DFT results

Q: What does EAM (force field) give for intermetallic AlPb3 in Pm-3m (remark: doubtful: the cell and its end members may not have kept one structure)?
A: The mixing enthalpy (reference states: Pb and Al, both in space group Fm-3m) is 158.2 meV/atom.

Task: estimate the PET-OMAD-S (machine-learned potential) result for intermetallic AlPb in P4/mmm (remark: doubtful: the cell and its end members may not have kept one structure).
Answer: mixing enthalpy (reference states: Pb and Al, both in space group Fm-3m) 261.4 meV/atom

Q: What does PBE give for intermetallic Al3Pb in Pm-3m (remark: doubtful: the cell and its end members may not have kept one structure)?
A: The mixing enthalpy (reference states: Pb and Al, both in space group Fm-3m) is 299.4 meV/atom.